Computed values

When magnesium boronitride (#123) is calculated with HSE06 hybrid DFT, the calculated minimum direct band gap is 1.50 eV. When CrVO4-type indium orthophosphate is calculated with HSE06 hybrid DFT, the calculated minimum direct band gap is 4.76 eV, the calculated density is 4.73 g/cm^3 and the ΔE vs. competing phases is -50 meV atom⁻¹. Experiment gives it a density of 4.9 g/cm³. We ran HSE06 hybrid DFT on orthorhombic antiperovskite Ca3PN and found that its calculated minimum direct band gap is 2.09 eV. We ran HSE06 hybrid DFT on In2AgRbO4 (#187) and found that its calculated minimum direct band gap is 3.13 eV and its calculated band gap with SOC is 2.17 eV. When magnesium germanium diphosphide (#33) is calculated with HSE06 hybrid DFT, the calculated minimum direct band gap is 2.38 eV. As measured, MgGeP2 (sphalerite, F-43m) has a band gap of 2.0 eV. When (H3O)HgF3 (R-3) is calculated with HSE06 hybrid DFT, the calculated minimum direct band gap is 4.52 eV and the calculated band gap with SOC is 4.18 eV. We ran r2SCAN meta-GGA on FeNi4O5 (#87) and found that its calculated minimum direct band gap is 0.49 eV. We ran HSE06 hybrid DFT on MnCoSr2Si2O10 (#4) and found that its calculated minimum direct band gap is 1.77 eV. We ran HSE06 hybrid DFT on Ga4As2O9 (#55) and found that its calculated minimum direct band gap is 4.90 eV and its calculated band gap with SOC is 4.89 eV. We ran HSE06 hybrid DFT on Al13Ga8Mg2Sr8Li8SiN31 (#1) and found that its calculated minimum direct band gap is 3.29 eV and its calculated band gap with SOC is 3.29 eV. When Nb2TlO5 (#62) is calculated with r2SCAN meta-GGA, the calculated minimum direct band gap is 0.43 eV. When cerium(IV) orthosilicate (#141) is calculated with HSE06 hybrid DFT, the calculated minimum direct band gap is 3.23 eV and the calculated band gap with SOC is 3.09 eV.